Calculated properties

Mg2ScCu (C2/m), Li substituting for Mg (12-fold site), 1 in 16 / SOGGA (remark: doubtful: it includes the strain energy of another functional's geometry) / substitution energy E_sub: 0.30 eV